Calculated properties

## InGaAs$_{2}$ (R$\bar{3}$m)
PBEsol results
density: 6.751 g/cm³
mean distance to the nearest neighbour: 2.700 Å
lattice constant a: 3.878 Å
lattice constant c: 18.94 Å
mean distance from the In site to its 6 nearest neighbours: 2.826 Å

## In$_{2}$Cu$_{2}$Se$_{3}$S (C2), at 4 GPa
r²SCAN results
remark: doubtful: two programs disagree under PBEsol
density: 5.793 g/cm³

## Hg$_{3}$CdBeTe$_{5}$ (P1)
r²SCAN results
density: 6.996 g/cm³
mean distance to the nearest neighbour: 2.649 Å
lattice constant a: 6.393 Å
lattice constant b: 7.784 Å
lattice constant c: 7.803 Å
mean distance from Cd to its 4 nearest neighbours: 2.835 Å

## Cd$_{2}$CsRbAs$_{2}$ (P$\bar{3}$m1)
r²SCAN results
density: 4.858 g/cm³
mean distance to the nearest neighbour: 3.039 Å
lattice constant a: 4.568 Å
lattice constant c: 11.22 Å
mean distance from the Cd site to its 3 nearest neighbours: 2.637 Å

## TiHf$_{3}$C$_{4}$ (I4/mmm)
r²SCAN results
density: 10.96 g/cm³
mean distance to the nearest neighbour: 2.271 Å
lattice constant a: 4.577 Å
lattice constant c: 9.133 Å
mean distance from the Ti site to its 6 nearest neighbours: 2.275 Å

## Ru$_{2}$MnV (P4/mmm)
r²SCAN results
density: 9.555 g/cm³
mean distance to the nearest neighbour: 2.591 Å
lattice constant a: 4.196 Å
lattice constant c: 3.040 Å
mean distance from the V site to its 14 nearest neighbours: 2.763 Å

## Rb$_{2}$TeCl$_{6}$ (I4/m)
r²SCAN results
density: 3.096 g/cm³
mean distance to the nearest neighbour: 2.774 Å
lattice constant a: 7.283 Å
lattice constant c: 10.34 Å
mean distance from Cl to its nearest neighbour: 2.551 Å
experimental value: Rb2TeCl6 (Fm-3m): density = 3.146 g/cm³

## BaPtSnGe2 (I4mm)
r²SCAN results
density: 8.425 g/cm³
mean distance to the nearest neighbour: 2.774 Å
lattice constant a: 4.733 Å
lattice constant c: 10.49 Å
mean distance from the Pt site to its 5 nearest neighbours: 2.584 Å

## Zn$_{2}$AlSrSi$_{2}$ (P$\bar{3}$m1)
PBEsol results
density: 4.484 g/cm³
mean distance to the nearest neighbour: 2.653 Å
lattice constant a: 4.288 Å
lattice constant c: 7.010 Å
mean distance from the Al site to its 12 nearest neighbours: 2.825 Å

## ZrAgGa5 (P4/mmm)
PBEsol results
density: 7.262 g/cm³
mean distance to the nearest neighbour: 2.683 Å
lattice constant a: 4.369 Å
lattice constant c: 6.561 Å
mean distance from the Ag site to its 8 nearest neighbours: 2.612 Å

## Y2ScCu (P4mm)
r²SCAN results
density: 4.755 g/cm³
mean distance to the nearest neighbour: 2.990 Å
lattice constant a: 3.378 Å
lattice constant c: 8.763 Å
mean distance from the Cu site to its 12 nearest neighbours: 3.066 Å

## Heusler SnPd$_{2}$Hf, -1.6% biaxial strain in the (001) plane
r²SCAN results
density: 11.98 g/cm³
mean distance to the nearest neighbour: 2.844 Å
shortest distance from Hf to its first shell of neighbours: 2.844 Å
longest distance from Hf to its first shell of neighbours: 2.844 Å
strain normal to the (001) plane: 3.457 %